First-principles data

At the DFT-r2SCAN level, BaCu8As4 [I4/m] shows a width of the hyperbolic range of photon energy of 0.00 eV, a chroma C* of 2, a lightness L* of 72, a redness a* of -2, a yellowness b* of -1 and a least plasma energy over polarisations of 2.47 eV.